Simulation summary

CO (Pnma), at 2 GPa by mBJ -> calculated band gap 7.19 eV
cubic La3Cu3Bi4 (#220), +1% uniaxial strain parallel to [110] by DFT-r2SCAN -> calculated band gap 0.44 eV
orthorhombic chrome carbide (Cr3C2) (#63), under uniaxial strain of +2.4% in the [010] direction, other dimensions fixed by DFT-HSE06 -> calculated band gap 0.00 eV; vs expt.: unstrained Cr3C2 (Pnma): band gap 0 eV (metallic, no gap)
tetragonal NOClF4 (#108), at 0.5 GPa by HSE06+D3 -> calculated band gap 3.70 eV
orthorhombic Rb2CdGe (#63) by DFT-HSE06 -> calculated band gap 0.56 eV
CdSeO4 (Cmcm) by DFT-r2SCAN -> calculated band gap 2.67 eV
monoclinic tantala (Ta2O5) (#12), +2.4% uniaxial strain parallel to [001] by DD-r2SCANH -> calculated band gap 6.03 eV; vs expt.: unstrained Ta2O5 (phase not stated): band gap 3.9 eV
cubic TaW2 (#227) by DFT-HSE06 -> calculated band gap 0.00 eV
trigonal Mg4BC (#164), P-3m1-type order, 100% pairs of dissimilar atoms by HSE12s -> calculated band gap 0.00 eV
CH3N3O2Se (P-1), at 6 GPa by rVV10 -> calculated band gap 2.94 eV
hexagonal MgMoN2 (#194), sheared by +4.5% between the [11-20] and [0001] axes by DD-RSH-CAM -> calculated band gap 1.23 eV
tetragonal Ba2Sr2Se3Te (#139), at 6 GPa by DFT-r2SCAN -> calculated band gap 1.92 eV
orthorhombic Mo2VReS8 (#44), (010) plane strained biaxially by -2.4% by r2SCAN+rVV10 -> calculated band gap 0.90 eV
SrCuSe2 (P4/mmm) by DFT-HSE06 -> calculated band gap 0.00 eV
orthorhombic NiFe3O6 (#65) by vdW-DF (remark: not the ground state; doubtful: the cell isn't fully relaxed) -> calculated band gap 0.00 eV
cubic Ta7Ir (#229) by vdW-DF-C09 -> calculated band gap 0.00 eV
Mg2HfZrN4 (P2/m), +2% biaxial strain in the (001) plane, other dimensions held by DFT (LDA) -> calculated band gap 1.07 eV
orthorhombic divanadium phosphide (V2P) (#62) by PBEsol+DMFT -> calculated band gap 0.00 eV
rhombohedral Si7Ge2Sn5 (#160), at 4 GPa by evGW0@r2SCAN -> calculated band gap 0.63 eV
orthorhombic Al5Sb3Te3 (#25), (001) plane strained biaxially by +1% by DD-RSH-CAM -> calculated band gap 1.43 eV
cubic double perovskite strontium aluminum tantalate, (110) plane strained biaxially by +1.5% by r2SCAN0 -> calculated band gap 6.08 eV
monoclinic CoNi4Cu2 (#12) by DFT-PBEsol -> calculated band gap 0.00 eV
CoV (Pm-3m), +1% uniaxial strain along [110] by OFR2 -> calculated band gap 0.00 eV
monoclinic Zn4S2SeTe (#6), -2.4% biaxial strain in (001), no Poisson relaxation by GW (G₀W₀@r2SCAN) -> calculated band gap 1.95 eV